We ran scalar-relativistic r²SCAN on the selenium–bromine neutral-atom pair in isolation (vs. E<sub>cm</sub>, classical scattering on the repulsive part of V(r), lowest state found) (remark: not checked against measurements) and found that its momentum-transfer cross section (at 100 eV) is 4.35 Å², its momentum-transfer cross section (at 300 eV) is 2.65 Å², its momentum-transfer cross section (at 1000 eV) is 1.43 Å² and its momentum-transfer cross section (at 3000 eV) is 0.750 Å².
When interstitial Zn in C (Fd-3m) (in the lowest form on its migration path) is calculated with DFT-r2SCAN (remark: this method missed its lab check), the relaxation volume (charge +2, Fermi level at the valence band top) is 16.3 Å³ and the relaxation volume (charge +2, Fermi level at the conduction band bottom) is 17.9 Å³.
When Ru(EtCp)2 adsorbed on hydroxylated α-Al2O3(0001), with 15.3 bridging OH per nm² (coverage 0.73 per nm², intact) is calculated with ωB97M-V//r²SCAN+rVV10 (remark: not checked against measurements), the adsorption energy (negative if bound) is -1.13 eV.
When a Si atom (bonded to 3 Si at 2.35 to 2.45 Å; 2.4 Å from the defect's centre; 3.3 Å into the Si from the interface) at a Si vacancy (charge -1; spin moment 1 μB; 1.8 Å into the Si from the interface) in a stack of Si<sub>4</sub>O<sub>5</sub>N<sub>2</sub>/Si(001) is calculated with PBEsol ΔSCF on HSE06 geometries (remark: atoms' shifts narrowly missed their lab check; one small model of the interface; the mean of any spin-split line; the frozen core made Si's shifts 12% too large in test molecules), the core-level Si 2p binding-energy shift (relative to the same atom without the defect) is -1.13 eV.
When the reaction [C2H3O2]* + MoO2Br2 → Br* + [C2H3O2]MoO2Br at a full inhibitor layer of acetic acid (bound by AcOH + OH* → C2H3O2* + H2O; 3.4 per nm²), less one molecule per cell, on OH-terminated amorphous SiO<sub>2</sub> (4.1 OH nm⁻²) (1.45 nm² of surface per supercell) is calculated with r²SCAN+rVV10 (remark: one patch of a glass that a learned potential made; the slab has a lower form), the reacting Mo-O distance at the transition state is 3.40 Å, the reacting Br-Si distance at the transition state is 2.38 Å, the reacting Mo-Br distance at the transition state is 2.95 Å and the reacting O-Si distance at the transition state is 2.13 Å.
When a Ga atom (with a share of the trapped electrons; neighbours O at 1.88, 1.90 and 1.91 Å; nearest metal Ga at 2.44 Å; 1.65 Å from the defect) at an O vacancy (charge 0; the missing O was bonded to 3 Ga; nearest metals Ga at 1.5 Å, Ga at 1.6 Å, Ga at 2.2 Å, Ga at 3.4 Å and Ga at 3.7 Å) in amorphous Ga-Zn oxide (Ga:Zn = 5:1) is calculated with HSE06 ΔSCF on r²SCAN geometries (remark: not checked against measurements; a learned potential made the glass), the core-level Ga 2p binding-energy shift (relative to its element's mean in the defect-free film) is -0.29 eV.
We ran rev-vdW-DF2 on HI(ads) on (Al,Ni)-terminated NiAl(110) with O preadsorbed at 10.7 nm⁻² (slab area 0.94 × 10⁻¹⁴ cm² per cell) (remark: this method missed its lab check on clean surfaces; the surface itself rearranges; an adsorbed state may be short-lived) and found that its adsorption energy (negative if bound) is -0.37 eV.
When the magnesium–bromine neutral-atom pair in isolation (Mg → Br (at rest), vs. E<sub>lab</sub>, classical scattering on the repulsive part of V(r), lowest state found) is calculated with scalar-relativistic r²SCAN (remark: not checked against measurements), the nuclear stopping cross section (at 130 eV) is 156 eV Å².
When wurtzite AlN alloyed with Sc at 37.5% of the cation sites (zero pressure, one Al<sub>30</sub>Sc<sub>18</sub>N<sub>48</sub> SQS, single-domain state) is calculated with DFT (LDA), the elastic constant C11 is 304 GPa, the elastic constant C12 is 160 GPa, the elastic constant C13 is 145 GPa, the elastic constant C33 is 166 GPa and the elastic constant C44 is 102 GPa.
When the surface step cyclo[CH(SiH)CHCHCHCH]* → (Cp)* + SiH* on the Si-terminated C54-TiSi<sub>2</sub>(111) surface is calculated with optB88-vdW//rev-vdW-DF2 (remark: the same calculation in rev-vdW-DF2 missed its lab check), the activation barrier from the adsorbed reactant is 0.62 eV.
When an O vacancy neighboring Mg replacing Hf in m-HfO<sub>2</sub> (most stable configuration of each charge state) is calculated with DFT-HSE06 (remark: its two charges lie on unlike sites or axes; not checked against measurements), the transition level above valence band (0/-1) is 4.45 eV, the pressure coefficient of the transition level's height above the valence band (0/-1) is 4 meV/GPa and the pressure coefficient of the transition level's depth below the conduction band (0/-1) is -4 meV/GPa.
We ran B3LYP-D4/C-PCM on the first transition state in the aqueous cleavage of the Y-O bond of Y(OH)2(H2O)-OSi(OH)3 (a cluster model of a silicate of Y) by F⁻ (3 further explicit waters, etchant at 1 mol/L, a path on which the metal first binds the new group; at this point: Y-F forms) and found that its Y-O distance (bond to the leaving group) is 2.214 Å, its magnitude of the imaginary frequency is 76 cm-1, its Y-F distance (forming bond) is 3.020 Å and its angle between the forming bond and the bond to the leaving group is 75 degrees.
We ran DFT-r2SCAN on an O atom (bonded to 2 Ga and 1 Zn; 3.50 Å from the defect) at an O vacancy holding two H (charge 0; as two H on metals; the missing O was bonded to 2 Ga and 1 Zn; nearest metals Ga at 1.9 Å, Ga at 2.0 Å, Zn at 2.2 Å, Ga at 3.1 Å and Ga at 3.2 Å) in In-Ga-Zn oxide (amorphous, 1:3:2 metal atomic ratio) (remark: such values missed their lab check; a learned potential made the glass) and found that its quadrupole coupling C_Q of ¹⁷O is 4.48 MHz and its field-gradient asymmetry η is 0.20.
When the H-transfer step from adsorbed CH<sub>3</sub>CHOH to the Cu(111) surface, CH<sub>3</sub>CHOH* → CH<sub>3</sub>CHO* + H* is calculated with harmonic transition-state theory on rev-vdW-DF2 (remark: this method missed its lab check on barriers), the log10 of the forward rate constant in s⁻¹ (200 °C) is 9.6, the log10 of the forward rate constant in s⁻¹ (300 °C) is 10.5, the log10 of the forward rate constant in s⁻¹ (400 °C) is 11.2 and the log10 of the backward rate constant in s⁻¹ (300 °C, per site at unit coverages) is 5.3.
When Y,Gd-codoped polar orthorhombic (Pca2_1) Hf<sub>0.5</sub>Zr<sub>0.5</sub>O<sub>2</sub> with Y on 3.12% and Gd on 3.12% of the cation sites and compensating vacancies on 1.56% of the O sites (zero external stress, random alloy modelled by one Hf<sub>15</sub>Zr<sub>15</sub>YGdO<sub>63</sub> SQS) is calculated with DFT-r2SCAN (remark: not checked against measurements), the mean optical permittivity is 4.80.
When an N vacancy in a sandwich of amorphous HfO<sub>2</sub> between TaN(001) electrodes (electrode site coordinated to 6 Ta, 4.5 Å in from interface 1, density per area 8.0×10¹³ cm⁻²) is calculated with DFT-HSE06 (remark: one site in one model; only its sign was checked against measurements), the shift of the electron barrier (positive if the effective work function rises) is -0.01 eV.
When the H-transfer step from adsorbed N<sub>2</sub>H<sub>4</sub> to the Rh(211) surface, N<sub>2</sub>H<sub>4</sub>* → NH<sub>2</sub>NH* + H* is calculated with optB88-vdW//rev-vdW-DF2 (remark: the same calculation in rev-vdW-DF2 missed its lab check), the activation barrier from the adsorbed reactant is 0.77 eV and the energy of the transition state relative to the gas-phase reactant is -0.98 eV.
We ran scalar-relativistic LDA on the tellurium–thallium neutral-atom pair in isolation (lowest-energy state found, zero impact parameter, as a function of c.m. collision energy) (remark: not checked against measurements; lacks spin-orbit coupling, which matters here) and found that its distance of closest approach (at 1 eV) is 2.022 Å, its distance of closest approach (at 3 eV) is 1.942 Å, its distance of closest approach (at 10 eV) is 1.776 Å, its distance of closest approach (at 30 eV) is 1.558 Å and its distance of closest approach (at 100 eV) is 1.285 Å.
When Gd-doped polar orthorhombic ZrO<sub>2</sub> (Pca2₁) with Gd on 6.25% of cation sites and charge-compensating vacancies on 1.56% of O sites ((001) film, +2% biaxial strain, Zr<sub>30</sub>Gd<sub>2</sub>O<sub>63</sub> SQS cell, single domain, axis 1 = long axis, axis 3 ∥ P (fluorite reference)) is calculated with DFT-PBEsol (remark: not checked against measurements), the piezoelectric constant d33,f of a clamped film (along its normal) is -5.50 pm/V.
We ran B2GP-PLYP-D3(BJ)//ωB97X-D3(BJ) on gaseous Ti(NEtMe)2 (name: bis(ethylmethylamido)titanium) (remark: not checked against measurements) and found that its vertical ionization energy is 5.64 eV, its adiabatic ionization energy (the cation is rearranged) is 5.17 eV, its vertical electron affinity is 0.05 eV, its adiabatic electron affinity is 0.14 eV and its anion vertical detachment energy is 0.18 eV.
When TiCl<sub>4</sub> on H-terminated Ge(110), all top-layer Ge dangling bonds capped by H (molecularly adsorbed at 0.74 per nm²) is calculated with RPBE-D3//r²SCAN+rVV10 (remark: not checked against measurements), the adsorption energy (negative if bound) is -0.40 eV.
We ran ωB97M-V/SMD//B3LYP-D4 with no outer waters on the aqueous [Ce(SO<sub>4</sub>)(H<sub>2</sub>O)<sub>7</sub>]⁺ ion (dodecahedral, doublet, ligand bound by 1 sulfuryl O; ligand, in any protonation state: sulfate) and found that its Wiberg bond order from Ce to the ligand's sulfuryl O is 0.51, its lowest Wiberg bond order from Ce to water is 0.27 and its highest Wiberg bond order from Ce to water is 0.32.
We ran rev-vdW-DF2 on Al(CH3)2Cl2 adsorbed on Al-terminated θ-CuAl2(001) (remark: some starts fell apart, so it may be short-lived) and found that its net Bader charge on the adsorbate is -1.18 e, its work function change on adsorption (one adsorbate per 1.46 nm²) is 0.37 eV and its highest harmonic wavenumber of the adsorbate is 3026 cm-1.
We ran r²SCAN+rVV10 on a lone Pd adatom on a single pseudomorphic Pd layer supported on Ru(0001) (remark: the added element's arrangement is assumed) and found that its distance to the nearest Pd atom (at its lowest site) is 2.60 Å, its height above the clean surface's outermost atom (at its lowest site) is 2.04 Å, its Bader charge (at its lowest site) is 0.00 e, its magnitude of its Hirshfeld spin moment (at its lowest site) is 0.00 μB and its energy in the hcp hollow less that in the fcc hollow is 0.008 eV.